Computed values

We ran r2SCAN+D3(BJ) on the neutral Te$_{\mathrm{Bi}}$ defect (site 3 of 4) in ordered Bi$_{2}$S$_{1.5}$Te$_{1.5}$ (Cm) (30-atom host supercell) and found that its mean outward NN displacement Δr around the defect is 0.005 Å and its maximum change in position of a host atom is 0.149 Å.
We ran PET-OMat-S (machine-learned potential) on the Ni$_{\mathrm{Nb}}$ defect in NbS (niobium monosulfide) (P3m1) (sublattice concentration 1/18) and found that its energy of substitution is 0.9 eV.
When the Bi$_{\mathrm{Se}}$ defect in GaCsSe$_{2}$ (C2/c) (sublattice concentration 1/16) is calculated with sX-LDA, the calculated ε(lowest unoccupied) − ε(highest occupied) is 1.059 eV, the net spin magnetic moment per cell is 1 μB and the largest single-site spin moment (m$_{max}$) is 0.436 μB.
We ran PBEsol+D3(BJ) on Ba$_{3}$P$_{2}$S$_{8}$ (barium orthothiophosphate) (P$\bar{3}$m1) and found that its ΔE$_{f}$ is -1.6 eV/atom.
We ran MS-PBEl on a (100)-oriented TaSr$_{2}$RbO$_{5}$ surface (Immm) (8.0 Å slab) and found that its E$_{vac}$ − E$_{VBM}$ is 3.4 eV.
We ran rev-vdW-DF2 on a (001)-oriented NbTaGe surface (Pnma) (8.4 Å slab) and found that its WF is 4.5 eV.
When NbZr$_{2}$HfN$_{4}$ (P4/mmm) is calculated with hybrid DFT (HSE06), the D(E) averaged from about 0.2 eV below to about 0.2 eV above E$_{F}$ is 0.304 states/eV per atom.
We ran HSE12s on the Se$_{\mathrm{S}}$ defect in stannite HgCu$_{2}$GeS$_{4}$ (sublattice concentration 1/16) and found that its calculated largest eigenvalue gap in the neighborhood of the Fermi level is 1.399 eV and its calculated ε(lowest unoccupied) − ε(highest occupied) is 1.399 eV. Experimentally, undoped HgCu2GeS4 (high-temperature orthorhombic, Pmn21) has a band gap of 1.6 eV.
We ran rVV10 on W6Se3S (Amm2) (remark: doubtful: the cell and its end members may not have kept one structure) and found that its mixing enthalpy with respect to I4/mmm W$_{3}$S$_{2}$ and I4/mmm W$_{3}$Se$_{2}$ is 15.82 meV atom⁻¹.
When a (10$\bar{1}$0)-cut slab of Bi$_{2}$Ti$_{6}$P (with a thickness of about 12 Å, orientation given in the ordered crystal's own axes) is calculated with DFT-PBEsol (remark: doubtful: the average over energy may be far from the value at the Fermi level itself, and can even change the other way), the D(E) averaged from about 0.2 eV below to about 0.2 eV above E$_{F}$ is 0.879 states/eV per atom.
When Si substituting for Mg in wolframite-type MgMoO4 (P2/c) (25% Si) is calculated with PBEsol+DMFT, the maximum dynamically screened moment of a d shell in the paramagnetic state is 0.863 μB and the largest unscreened (instantaneous) d-shell local moment is 1.652 μB.
We ran HISS+SOC on a (10$\bar{1}$0)-oriented KFrI$_{2}$ surface (R$\bar{3}$m) (9.0 Å slab) and found that its EA is 2.3 eV.
When a (10$\bar{1}$0)-oriented PtMo$_{2}$C surface (P$\bar{3}$m1) (7.5 Å slab) is calculated with r2SCAN+SOC, the calculated VBM–CBM gap is 0.0 eV.
When the neutral N$_{\mathrm{i}}$ defect in Ga$_{8}$N$_{3}$P$_{3}$Sb$_{2}$ (Pm) (32-atom host supercell) is calculated with DFT (r2SCAN), the D(E) averaged from about 0.4 eV below to about 0.4 eV above E$_{F}$ is 0.126 states/eV per atom.
When a (100)-oriented AgSbS surface (Pnma) (12.3 Å slab) is calculated with hybrid DFT (HSE06), the EA is 4.2 eV.
We ran DFT-PBEsol on ordered LaAs$_{0.5}$Sb$_{0.5}$ (P6$_{3}$/mmc) and found that its C$_{33}$ is 109.1 GPa, its C$_{44}$ is 44.56 GPa, its isotropic Poisson ratio (VRH) is 0.282, its polycrystalline P-wave velocity is 4.112 km s⁻¹, its isotropic aggregate V$_{S}$ is 2.267 km s⁻¹ and its θ$_{D}$ from elastic constants is 238.1 K.
When the Cl$_{\mathrm{Te}}$ defect (4-fold site) in Sc$_{4}$N$_{2}$Te$_{3}$ (Pnma) (sublattice concentration 1/12) is calculated with hybrid DFT (HSE06), the calculated largest eigenvalue gap in the neighborhood of the Fermi level is 1.526 eV, the calculated ε(lowest unoccupied) − ε(highest occupied) is 0.000 eV, the net spin magnetic moment per cell is 1 μB and the largest single-site spin moment (m$_{max}$) is 0.169 μB.
When a (110)-oriented Al$_{2}$CuCo$_{2}$ surface (I4/mmm) (6.0 Å slab) is calculated with PBEsol+DMFT, the maximum dynamically screened moment of a d shell in the paramagnetic state is 0.757 μB, the largest unscreened (instantaneous) d-shell local moment is 1.532 μB and the mass enhancement m*/m is 2.131.
When the Sb$_{\mathrm{Te}}$ defect (site 2 of 2) in WNbSe$_{3}$Te (P3m1) (sublattice concentration 1/6) is calculated with r2SCAN+rVV10, the energy of substitution is 1.3 eV.
We ran PET-OMat-S+D3(BJ) (machine-learned potential) on WMg$_{4}$Te$_{3}$O$_{16}$ (C2) and found that its bulk modulus is 134 GPa.
When the Ni$_{\mathrm{Zn}}$ defect in ZnAg$_{5}$Sb (P4/mmm) (sublattice concentration 1/4) is calculated with r2SCAN+rVV10, the energy of substitution is 1.0 eV.
We ran rSCAN on the S$_{\mathrm{Te}}$ defect in HgCd$_{2}$Se$_{2}$Te (P3m1) (sublattice concentration 1/4) and found that its calculated ε(lowest unoccupied) − ε(highest occupied) is 0.122 eV.
We ran hybrid DFT (HSE06) on the Cd$_{\mathrm{Zn}}$ defect (site 2 of 3) in ordered Hg$_{0.625}$Zn$_{0.375}$Te (P1) (sublattice concentration 1/6) and found that its calculated largest eigenvalue gap in the neighborhood of the Fermi level is 0.563 eV and its calculated ε(lowest unoccupied) − ε(highest occupied) is 0.563 eV.
When CaLu2O4 (Cmcm) is calculated with r2SCAN+rVV10, the calculated largest eigenvalue gap in the neighborhood of the Fermi level is 3.457 eV and the calculated ε(lowest unoccupied) − ε(highest occupied) is 3.457 eV.
We ran r2SCAN-L on the Zr$_{\mathrm{Sc}}$ defect (4-fold site) in AgSc$_{5}$Se$_{8}$ (I$\bar{4}$m2) (sublattice concentration 1/10) (remark: doubtful: it includes the strain energy of another functional's geometry) and found that its energy of substitution is 1.8 eV.
We ran MACE-MPA-0+D3(BJ) (machine-learned potential) on ordered Mg$_{0.5}$Hg$_{0.5}$O (R$\bar{3}$m) and found that its C$_{44}$ is 5.36 GPa and its isotropic Poisson ratio (VRH) is 0.363.
When Co$_{6}$Ti$_{7}$ (R$\bar{3}$m) is calculated with EAM (force field) (remark: doubtful: it relaxed to a cell whose proportions differ from the given one's by over 8%), the Hill-averaged shear modulus G$_{H}$ is 44.12 GPa, the VRH-averaged elastic modulus E is 119.7 GPa, the C$_{11}$ is 220.4 GPa, the C$_{12}$ is 106.7 GPa, the C$_{13}$ is 91.00 GPa and the C$_{33}$ is 236.8 GPa.
When the (10-11) surface of Mg3ZnAl3 (P63/m) (7.7 Å film) is calculated with DFT (r2SCAN), the mean nearest-neighbour (NN) spacing is 2.755 Å, the z$_{max}$ − z$_{min}$ of the slab's atomic positions is 6.988 Å and the min. internuclear distance is 2.659 Å.
We ran vdW-DF2 on Hf substituting for Ca in CaRh2Ge2 (I4/mmm) (1 in 5) and found that its energy of substitution is 2.3 eV.
When Pb substituting for Al in InAlPSb (P3m1) (1 in 9) is calculated with DFT (r2SCAN), the unit-cell edge length a is 4.298 Å, the c-axis length is 7.024 Å, the average nearest-neighbor distance at the 4-coordinate dopant site is 2.841 Å and the atomic volume change ΔΩ/Ω$_{0}$ is 2.161 %.
When a (001)-cut slab of InPd (thickness ~10 Å, Al replacing the outermost In atoms) is calculated with HSE12s, the D(E) averaged from about 0.2 eV below to about 0.2 eV above E$_{F}$ is 0.225 states/eV per atom.
When Ag$_{2}$CsBr$_{3}$ (Cmcm) is calculated with SevenNet-l3i5 (machine-learned potential), the V/N is 37 Å3/atom.